Simulation summary

rev-vdW-DF2//r2SCAN+rVV10 run on clean (110) facet of Mo, reaction Ru(dmpd)2 → C14H21Ru* + H* (by C-H scission; Ru(dmpd)2 = bis(2,4-dimethylpentadienyl)ruthenium), 1.12 nm² periodic slab model (remark: r2SCAN+rVV10 missed its lab check on barriers) finished: transition-state level, with the zero of energy at the separated reactants = -3.92 eV